Task: estimate the r²SCAN result for an O atom (bonded to 2 In and 2 Zn at 1.95 to 2.30 Å) in amorphous InZnO_x (In/Zn = 5/1) (pristine structure from quench run 1) (remark: such values missed their lab check; a learned potential made the glass).
Answer: NQCC C_Q for ¹⁷O 1.30 MHz and electric field gradient asymmetry parameter 0.36

Task: estimate the ωB97M-V//r2SCAN+rVV10 result for the reaction N-HfCl2(NH2)* + NH3 → N-HfCl(NH2)2* + HCl (co-reactant's ligand exchange; following N-H* + HfCl4 → N-HfCl3* + HCl and then N-HfCl3* + NH3 → N-HfCl2(NH2)* + HCl; the grafted Hf is bonded to one N and three NH2 of the surface) on β-Si3N4(0001) with 6.0 surface NH2 and 6.0 surface NH species per square nanometre (in-plane supercell area 1.50 nm²) (remark: not checked against measurements).
Answer: binding energy before reaction (negative if bound) -0.48 eV, reaction energy from separated reactants to separated products 1.32 eV, reaction energy from separated reactants to adsorbed products, before desorption -0.41 eV and energy required to desorb the gaseous product 1.72 eV

Task: estimate the B2GP-PLYP-D3(BJ)//ωB97X-D3(BJ) result for the gas-phase dissociative electron attachment e⁻ + RhCl2Br → RhCl2 + Br⁻ (remark: not checked against measurements; a ground state's spin is unsure).
Answer: thermochemical threshold Eth(0 K) -1.35 eV

Q: What does r2SCAN+rVV10 give for an inhibitor layer of aniline (bound by aniline + OH* → C6H6N* + H2O) on Cu2O(100) with 5.6 bridging OH/nm² (model of native copper oxide) (in-plane cell area 1.43 nm²) (remark: this method missed its lab check on layers' densities and losses)?
A: The ΔE per molecule added, θ = 4.2 → 4.9 nm⁻² is 0.27 eV.

Q: What does PBEsol give for perovskite-phase NaTaO3 ((001)-oriented film under -2% biaxial strain, Pnma phase) (remark: not checked against measurements)?
A: The elastic strain energy relative to the stress-free state is 44.2 meV per formula unit and the average in-plane stress (tensile positive) is -6.1 GPa.

Q: What does PBEsol ΔSCF on r2SCAN+rVV10 geometries give for a Ta atom (bonded to 5 F, and to O of the surface) of intact adsorbed TaF5 on Ru(0001), with a quarter layer of O in hcp hollows (2×2) (coverage 0.99 per nm²) (remark: its lab check passed, but had no case like this; its calibration, in a metal, may not carry over; less sure for a transition metal in a compound)?
A: The Ta 4f7/2 binding energy (referenced to the Fermi level, calibrated to one measured line) is 26.03 eV.

Task: estimate the r2SCAN+rVV10 result for (Al, Ta) co-doped monoclinic HfO2 (P21/c) with 6.25% Al and 6.25% Ta on the cation sites (in-plane lattice fixed to the polar phase's (001) plane at -2% biaxial strain, most stable orientation of this phase, one Hf28Al2Ta2O64 special quasirandom structure).
Answer: CN_eff(Al) 5.5, mean bond length of aluminum atoms 1.936 angstrom, CN_eff(Hf) 6.6, mean bond length of hafnium atoms 2.105 angstrom, CN_eff(Ta) 6.6 and mean bond length of tantalum atoms 2.027 angstrom

Task: estimate the HSE06 result for a Ge atom (bonded to 2 Si at 2.41 to 2.53 Å and 1 Ge at 2.44 Å; 2.0 Å from the defect's centre; 5.8 Å into the Si0.75Ge0.25 from the interface) at a Si vacancy (charge 0; 4.8 Å into the Si0.75Ge0.25 from the interface) in a stack of SiO2 on strained Si0.75Ge0.25(001) lattice-matched in plane to Si (remark: one small model of the interface; the alloy is an ordered stand-in).
Answer: ground-state IAO charge of Ge -0.09 e

Task: estimate the r2SCAN+rVV10//rev-vdW-DF2 result for the elementary step cyclo[CH(SiCl3)CHCHCHCH]_ads → Cp_ads + SiCl3_ads at the silicon-terminated CoSi2(111) surface (remark: not checked against measurements).
Answer: energy of reaction with all species adsorbed separately -0.98 eV

Task: estimate the r2SCAN+rVV10 result for the reaction Si-Si + H2O → Si-OH + H-Si of one molecule with one Si-Si bond in hydrogenated amorphous silicon, with 10% H (modelled as H12Si108) (at one 2.35 Å bond picked as typical, with the attacked Si bonded to 4 Si, and the leaving Si to 4 Si at angles of 98°, 100° and 102° to the bond, with the molecule beside it, before it reacts) (remark: a learned potential made the glass).
Answer: distance of the leaving Si from the Si under attack 2.36 angstrom, Si···O separation of the attacked centre and the guest molecule's O 2.95 angstrom, internuclear distance r from the transferred H to the O of the attacking molecule 0.98 angstrom and Si(leaving)–H(transferred) distance 3.19 angstrom

Q: What does HISS + transition-state theory with a kT/h prefactor give for an O vacancy near the interface of HfO2/SiO2 on Si(001) (2.6 Å into the amorphous SiO2 from interface 1, the upper (001) face of Si against SiO2, total charge 0, reaction: among the atoms of Si-Si + HF, a step that breaks F-H and forms Hf-O, O-Hf, Si-H and Si-F) (remark: one path at one site in one model; a more direct path may be much lower; not checked against measurements)?
A: The decadic logarithm of the ZPVE-corrected rate constant of the reverse reaction in s⁻¹ at 125 °C is -47.7 and the decadic logarithm of the ZPVE-corrected rate constant of the reverse reaction in s⁻¹ at 400 °C is -22.7.

Task: estimate the HSE06 on r2SCAN geometries result for a Ga atom (bonded to 4 O; 3.84 Å from the defect) at an O vacancy (charge 0; the missing O was bonded to 2 In, 1 Ga and 1 Zn; nearest metals Zn at 1.7 Å, Ga at 1.7 Å, In at 2.6 Å, In at 3.0 Å and In at 3.7 Å) in non-crystalline In–Ga–Zn oxide with [In]:[Ga]:[Zn] = 3:2:1 (remark: such values missed their lab check; a learned potential made the glass).
Answer: ⁷¹Ga QCC (C_Q) -15.2 MHz

Task: estimate the PBEsol ΔSCF on r2SCAN+rVV10 geometries result for a surface O atom (bonded to 2 Zn, and to Zr of the adsorbate; accepting an H bond from O; 1.7 Å below the adsorbate-free surface's top heavy atom) beside intact adsorbed ZrCl4 on non-crystalline InGaZnO4 carrying 6.9 OH per nm² of surface (at a coverage of 0.86/nm²) (remark: its lab check passed, but had no case like this; one small patch, and a learned potential made the glass; the surface is metastable, as it has a lower form; a bond of the surface opens).
Answer: O 1s binding energy (referenced to the vacuum level of the adsorbate-free surface, calibrated to one measured line) 534.73 eV and O 1s binding energy shift relative to the substrate peak 0.09 eV

Q: What does r²SCAN give for N_O in amorphous In-Zn oxide (In:Zn = 1:3) (former O site (originally 3 × Zn at 1.95/2.00/2.03 Å, 1 × In at 2.05 Å), EF at CB edge, vs. 1/2 N2 and 1/2 O2) (remark: a learned potential made the glass; not checked against measurements, and a related check on crystals missed; one site in one model)?
A: The E_form, charge state +1 is 5.24 eV and the E_form, charge state -1 is 4.09 eV.

Q: What does rev-vdW-DF2//r2SCAN+rVV10 give for the reaction 1/2 O2(g) → O(surface) on O-adsorbed Al(110) (θ = 8.9 O/nm², initially adsorbate-free surface) (0.90 nm² slab cell) (remark: r2SCAN+rVV10 missed its lab check; a rebuilt layer, which a real surface needn't reach)?
A: The average reaction energy from zero to this coverage is -4.65 eV and the mean reaction energy between 6.7 nm⁻² and this coverage is -4.78 eV.

Task: estimate the HSE06 on r2SCAN+rVV10 geometries result for Hf0.5Zr0.5O2 (polar orthorhombic, No. 29) doped with Sc on 6.25% of cation sites and F on 3.12% of anion sites (all stresses relaxed to zero, one SQS model Hf15Zr15Sc2O62F2, homogeneous (not domain-wall) switching with polar and spacer layers swapped) (remark: not checked against measurements; may be too low, as this method's own top may lie elsewhere; another path to the same state is lower).
Answer: energy barrier for polarization reversal 62.9 meV per formula unit

Q: What does ωB97M-V//r2SCAN+rVV10 give for the reaction [C2H5O]* + Hf(NMe2)4 → NMe2* + [C2H5O]Hf(NMe2)3 (Hf(NMe2)4 = tetrakis(dimethylamido)hafnium) at a full inhibitor layer of ethanol (bound by EtOH + OH* → C2H5O* + H2O; 4.5 per nm²) on hydroxylated monoclinic ZrO2(-111), with 4.5 bridging OH per nm² (1.33 nm² cell) (remark: not checked against measurements; from a constrained structure, not a true saddle)?
A: The energy of the transition state with respect to the separated reactants is 0.38 eV and the ΔE‡ (from the adsorbed state) is 1.13 eV.

Q: What does PBEsol give for a 4-atom Mo cluster on TiN(111), with a full layer of O in the places of the next N, and H on one O in three (lowest form found, unreacted with the surface) (remark: the same calculation in r2SCAN+rVV10 missed its lab check; rests on an intact structure that is metastable against reacting with the surface; a cluster reacted with the surface in this method; an idealized termination)?
A: The energy per atom to break the cluster up completely into isolated adatoms on the surface is 1.33 eV, the single-atom removal energy, referenced to an isolated adatom on the surface is 2.28 eV, the energy per atom relative to the bulk metal is 3.22 eV, the Eb = (E_slab + n E_atom − E_cluster/slab)/n is 3.90 eV and the energy to split into supported clusters of 2 and 2 atoms is 2.61 eV.

Task: estimate the r²SCAN result for the Σ5 (210)[001] symmetric tilt CSL boundary in L1₂ Al3Sc with Al substituted by Ni (one Al atom replaced by solute per 1.12 nm² of GB, 2.9 Å from the boundary plane) (remark: not checked against measurements).
Answer: E_seg vs. substitutional solute in bulk Al3Sc (E_seg < 0: segregation favored) -0.22 eV

Q: What does r2SCAN on r2SCAN+rVV10 geometries give for the reaction Mg-O + H2O → Mg-OH + H-O of one molecule with one Mg-O bond in non-crystalline MgSiO3 (for one 1.91 Å bond chosen for a low-energy transition state, attacked Mg bonded to 5 O, leaving O bonded to 1 Si and 2 Mg at 88° and 170° to that bond) (remark: barely checked against measurements; a learned potential made the glass; other bonds change too; probably about 0.2 eV too low, to judge by coupled cluster on molecules; the search is unsure in glasses with a metal; includes the molecule's move from another atom, where it may react more easily; the attacked bond doesn't fully break)?
A: The E_act with respect to the molecule's most favorable state next to the bond is 0.60 eV.

Q: What does B2GP-PLYP-D3(BJ)//ωB97X-D3(BJ) give for the gas-phase DEA reaction HfCl(NH2)3 + e⁻ → Hf(NH2)3⁻ + Cl (remark: not checked against measurements)?
A: The thermochemical threshold Eth(0 K) is 5.23 eV.

Task: estimate the HSE06 on r2SCAN geometries result for an O atom (bonded to 1 In, 1 Ga and 2 Zn; 3.58 Å from the defect) at interstitial H (charge -1; as H on metal; nearest metals In at 1.7 Å, Ga at 1.9 Å, Zn at 2.9 Å, Ga at 3.0 Å and Ga at 3.2 Å) in non-crystalline In–Ga–Zn oxide with [In]:[Ga]:[Zn] = 3:1:2 (remark: such values missed their lab check; a learned potential made the glass; usually not the lowest form at this charge).
Answer: NQCC C_Q for ¹⁷O -3.11 MHz

Q: What does rev-vdW-DF2 give for CH3NCH2 adsorbed on the Al-terminated Al3Ti(110) surface (remark: this method missed its lab check on binding energies)?
A: The harmonic ΔG_ads at 200 °C, 10 Pa is 0.01 eV, the harmonic ΔG_ads at 300 °C, 10 Pa is 0.29 eV and the harmonic ΔG_ads at 400 °C, 10 Pa is 0.56 eV.

Task: estimate the B2GP-PLYP-D3(BJ)//ωB97X-D3(BJ) result for the gas-phase dissociative electron attachment e⁻ + InMe2(SiH3) → InMe(SiH3) + CH3⁻ (remark: not checked against measurements).
Answer: thermochemical threshold Eth(0 K) 2.64 eV

Task: estimate the r2SCAN ΔSCF on r2SCAN+rVV10 geometries result for an N atom (in C9H24HfN3; bonded to 2 C and Hf; one of 2 alike) of the adsorbed product of the step N-H* + Hf(NEtMe)4 → N-Hf(NEtMe)3* + HNEtMe on α-cristobalite SiO2(101) surface with 4.9 NH2 groups per nm² (at a coverage of 0.61/nm²) (remark: its lab check passed, but had no case like this; one of several forms of this termination; the surface is metastable, as it has a lower form; the product may have lower forms).
Answer: N 1s binding energy (referenced to the vacuum level of the adsorbate-free surface, calibrated to one measured line) 401.67 eV

Task: estimate the r²SCAN result for the Er(Ga) defect in GaN.
Answer: d_min(Er–N), q = 0 2.15 angstrom and Er dopant offset from the lattice site at q = 0 0.03 angstrom

Q: What does vdW-DF2 give for AlCl3 on clean Pt(111) (associative (non-dissociative) adsorption at 0.94 nm⁻²) (remark: the same calculation in r2SCAN+rVV10 missed its lab check)?
A: The adsorption energy E_ads, with ½ E(Al2Cl6) as the adsorbate reference is -0.69 eV.

Task: estimate the rev-vdW-DF2 with HSE06 band edges result for the Sb(Y) defect in YAl3N4 (Cm, #8) (ordered compound, μi set to the pure elements) (remark: not checked against measurements).
Answer: defect formation enthalpy with the Fermi energy at midgap 3.59 eV and equilibrium charge state for a mid-gap Fermi level 2 e

Task: estimate the ωB97X-V result for the saddle point for the gas-phase MoCl4 + SiH2Cl2 → Mo(SiHCl2)Cl3 + HCl silylation reaction (via the spin-triplet route).
Answer: imaginary frequency ν‡ (absolute value) 871 cm-1, length of the extra molybdenum-hydrogen bond connecting the two reaction partners 1.84 angstrom, order of the additional molybdenum-hydrogen bond between the two reacting species from Mayer analysis 0.30, Σq_Hirshfeld (atoms of reactant 1) -0.09 e and net spin population on the first reactant fragment 1.98

Task: estimate the harmonic transition-state theory on RPBE//rev-vdW-DF2 result for the formation of CH2* and C* from CH2C* on the Si-terminated (011) facet of RhSi in the MnP structure (axis convention b < a < c).
Answer: log10(k1/s⁻¹), forward step, T = 200 °C -10.2, log10(k1/s⁻¹), forward step, T = 300 °C -6.0, log10(k1/s⁻¹), forward step, T = 400 °C -3.1 and lg(k_rev/s⁻¹) at 300 °C, site-normalised, unit coverages 2.8

Task: estimate the a collision-limit estimate on ωB97M-V//PBE0-D3(BJ) result for the gas-phase reaction [BaCl2]2 → 2 BaCl2 (remark: not checked against measurements).
Answer: log10 of an upper bound on the high-pressure rate constant in s⁻¹ at 200 °C -7.1, log10 of an upper bound on the high-pressure rate constant in s⁻¹ at 300 °C -2.6 and log10 of an upper bound on the high-pressure rate constant in s⁻¹ at 400 °C 0.6

Q: What does LAK on r2SCAN geometries give for an In atom (neighbours O at 2.10, 2.12, 2.12, 2.23, 2.28 and 2.46 Å; nearest metal Ga at 2.93 Å; 5.3 Å from the defect) at an O vacancy (charge +1; the missing O was bonded to 2 In and 1 Ga; nearest metals In at 1.7 Å, In at 2.1 Å, Ga at 2.1 Å, Ga at 3.2 Å and Zn at 3.4 Å) in non-crystalline In–Ga–Zn oxide with [In]:[Ga]:[Zn] = 2:1:2 (remark: a learned potential made the glass; it may ionize in a larger cell; this form is never the stable one in HSE06)?
A: The s contribution to the local spin moment in the PAW sphere is 0.003 electrons, the spin-up minus spin-down p occupancy of the atom's PAW sphere is 0.001 electrons and the nd↑ − nd↓ in the atom's PAW sphere is 0.001 electrons.